Crystal  System  Method  Remark  Energy of the transition state relative to the gas-phase reactant [eV]
surface reaction MoO$_{2}$Br$_{2}$_ads → MoOBr$_{2}$_ads + O_ads on Mo(110) with 10.7 × 10¹⁴ cm⁻² of preadsorbed Si  simulation cell of 1.12 nm² in the surface plane  optB88-vdW//rev-vdW-DF2  the same calculation in rev-vdW-DF2 missed its lab check on clean surfaces' barriers  -1.65